Computed values

HfIr₂B₂C (I4/mmm); r2SCAN meta-GGA; mean atomic volume: 12 Å³ per atom
Ge₂Sb₂Te₅ (P3m1); HSE06 hybrid DFT; calculated minimum direct energy gap: 0.37 eV [lab value: Ge2Sb2Te5 (hexagonal, P-3m1): optical gap 0.5 eV]
K₂MgH₄ (I4/mmm), carriers: holes; full matrix elements in PBEsol, on HSE06's bands; full-matrix-element hole mobility: 12 cm²/Vs
monoclinic MoO₂ (P2₁/c); r2SCAN meta-GGA; planar-surface αs: 58 %; plasmonic quality factor −ε1/ε2 at 633 nm: 0.30; 633 nm reflectivity: 42 %; luminous transmittance in daylight (10 nm film): 72 %; absolute reflectance anisotropy between polarizations at 633 nm: 20 points; CIELAB a* − b*: 10
CaGaAlS₄ (I-4); r2SCAN meta-GGA; calculated minimum direct energy gap: 4.08 eV
Na₃LiWO₅ (P-1); r2SCAN meta-GGA; ε_inf: 3.21; min. optical phonon freq. (Γ point): 76 cm^-1; highest Γ-point phonon frequency including LO–TO splitting: 839 cm^-1; average frequency of the IR-active modes: 241 cm^-1
cubic NiP₂ (Pa-3); r²SCAN+rVV10; ΔE vs. competing phases: 6 meV atom⁻¹; electronic density of states at the Fermi level N(EF): 0.06 per eV per atom
PdCuZn (P4mm); r2SCAN meta-GGA; heat of formation: -0.3 eV per atom
NaMgF₃ (R3c); r2SCAN meta-GGA; ε_inf: 1.89; min. optical phonon freq. (Γ point): 91 cm^-1; highest Γ-point phonon frequency including LO–TO splitting: 599 cm^-1; average frequency of the IR-active modes: 144 cm^-1
LaMoSbO₆ (P-42₁m); HSE06 hybrid DFT; calculated minimum direct energy gap: 4.24 eV
BaAlSiH (P3m1); r²SCAN with independent particles and r²SCAN's gap; ion-clamped dielectric constant within the independent-particle approximation (IPA): 12.41; spread of the absorption onset energy E_onset between polarisations: 0.00 eV
ThSb2O2(BO3)2 (R-3m); r²SCAN+rVV10; net magnetization: 0.0 μB/atom